DFT results

| compound | system | functional | remark | log10 of the uptake rate on Mo(110) over that on Si3N4 (250 °C) |
|---|---|---|---|---|
| bare Mo(110) versus amorphous Si3N4 with 4.3 NH2 and 4.3 NH per nm² | initial uptake of MoCl5 after the inhibitor pivalic acid (100 Pa; a layer with a one-molecule gap in each cell wherever it stays), precursor at 10 Pa | transition-state theory on rev-vdW-DF2//r²SCAN+rVV10 (no better than guessing on published processes) | this method missed its lab check on sticking probabilities; first steps on ideal surfaces, not a film's selectivity; one patch of a glass that a learned potential made; the slab has a lower form; this approach missed its lab check on selectivity; uptake on Si3N4 is rough | 3.3 |